Calculated properties

Mg₃Ir₃ZnGa₂ [P-62m, hexagonal], Ag dopant on an Ir site, on 1 of 9 sublattice sites | r²SCAN | substitution energy 1.14 eV
BaAuBiSe₃ (010) [P2₁/m, monoclinic], 6.4 Å thick film | GGA-PBEsol (remark: doubtful: the cells may differ in a second way, such as a distortion that only some of them made, so their differences needn't come from the stated change) | E_surf 0.47 J m-2
Zr₄TiZn₅ (110) [P4/mmm, tetragonal], 6.9 Å thick film | GGA-PBEsol | E_surf 1.89 J m-2
MnFe3Si4 [R3], Ge substituting for Si (next to 6 Fe, 1 Mn and 6 Si), 1 in 16 | v2-sregTM | density of states within about 0.4 eV of the Fermi energy 0.665 states/eV per atom | spin polarization near the Fermi level -25.68 % | total spin moment m_s of the cell 3.966 Bohr magnetons | highest spin magnetic moment among all atomic sites 0.824 Bohr magnetons
W₄Rh₅Zn (101) [P4/mmm, tetragonal], 10.9 Å thick film | r²SCAN | mean nearest-neighbour (NN) spacing 2.621 Å | distance between the top and bottom atomic planes of the slab 10.28 Å | shortest interatomic distance d_min 2.536 Å
Zr₃RuRh₂ (10-10) [P-3m1, trigonal], 4.0 Å thick film | r2SCAN+rVV10+SOC | WF 3.58 eV
Al₂NP [P3m1, trigonal], Se dopant on a P site (site 2 of 2), on 1 of 8 sublattice sites | MACE-MPA-0 (machine-learned potential) | substitution energy -0.33 eV
SrMgZnGa₂ [I-4m2, tetragonal], Li dopant on a Ga site, on 1 of 10 sublattice sites | LDA | density of states within about 0.4 eV of the Fermi energy 0.458 states/eV per atom
cubic antiperovskite copper palladium nitride | HSE | density of states within about 0.4 eV of the Fermi energy 0.049 states/eV per atom
MgZr₃N [Cmcm, orthorhombic] | r²SCAN | density of states within about 0.4 eV of the Fermi energy 0.603 states/eV per atom
SrCaPtAl (11-20) [R3m, rhombohedral], 12.9 Å thick film | LDA | density of states within about 0.2 eV of the Fermi energy 0.797 states/eV per atom
Cs₂BaCd₂Se₄ (010) [C2/m, monoclinic], 8.9 Å thick film | GGA-PBEsol | ionisation energy 3.90 eV